{"formula": "indium aluminum oxide (InAlO3)", "sg": "R3m", "case": "-1.5% isotropic strain within the (10-10) plane", "xc": "HSE06@PBE", "theoretical band gap [eV]": 3.69}
{"formula": "delafossite PdCrO2", "case": "under +3.6% shear between [0001] and [1-100]", "xc": "MACE-MPA-0 (machine-learned potential)", "remark": "not the ground state", "strain energy [meV/atom]": 1.626, "shearing stress [GPa]": 1.257}
{"formula": "NbAlB4", "sg": "Pmmm", "xc": "MACE-MPA-0 (machine-learned potential)", "bulk modulus B0 [GPa]": 282}
{"formula": "Au4In7Sb", "sg": "Amm2", "xc": "r2SCAN", "remark": "doubtful", "near-Fermi-level density of states (DOS, window half-width ≈ 0.4 eV) [states/eV per atom]": 0.314}